Computed values

compound; case; theory; remark; ⁷¹Ga C_Q [MHz]; asymmetry ηQ of the quadrupole coupling tensor
am-InGaZnO₄; "Ga atom (bonded to 4 O; 3.66 Å from the defect) at interstitial H (charge -1; as H on metal; nearest metals Ga at 1.9 Å, In at 1.9 Å, Ga at 3.2 Å, Ga at 3.2 Å and Ga at 3.4 Å)"; r2SCAN meta-GGA; "such values missed their lab check; a learned potential made the glass; usually not the lowest form at this charge; includes a lasting rearrangement of the glass"; -14.0; 0.19